initially bare monoclinic ZrO2(-111), after replacing 0.8 O per nm² by 2 Br each, 1.33 nm² cell / r²SCAN+rVV10 / number of broken back bonds in the cell 0.0